First-principles data

Q: What does r2SCAN give for CoIn₂Ir₃Ni [P-1] (remark: the magnetic order is undecided)?
A: The total magnetic moment per atom is 0.00 μB/atom.